{"formula": "orthorhombic Cu2SiS3", "sg": "Cmc21", "observed": "thermal conductivity 2.3 W/(m K) (high-temperature form, 300 K)", "xc": "PET-OMAD-S (machine-learned potential)", "average lattice thermal conductivity at 300 K [W m-1 K-1]": 4.376, "average κL at 300 K (isotopically pure) [W m-1 K-1]": 4.403}
{"formula": "orthorhombic Mg2GeZnO4", "sg": "Pmm2", "xc": "SG4", "orientationally averaged effective hole mass (harmonic average) [m₀]": 0.783}